Calculated properties

Ga2Al2SnO8 (space group C2/m)
functional: revPBE
atomic volume: 11.7 Å³/atom

RbLuSeTe (space group Pmm2), in the CsLuSeTe lattice
functional: PBE
mean NN distance: 2.974 Å
average Rb-site bond length (4 nearest neighbors): 3.598 Å

NaLaHfZrO6 (space group F-43m)
functional: r2SCAN
remark: doubtful
hole eff. mass (directional harmonic avg.): 1.460 m0

KNaMgF4 (space group I4mm), under biaxial strain of -1.2% in the (001) plane
functional: mBJ
remark: doubtful
hole eff. mass (directional harmonic avg.): 6.668 m0